Q: What does a search for other structures (r²SCAN+rVV10, from learned potentials' guesses) give for Cu2SeS3 (Pm)?
A: The energy of the lowest-lying other polymorph found by crystal structure prediction with respect to the given structure is -1 meV atom⁻¹.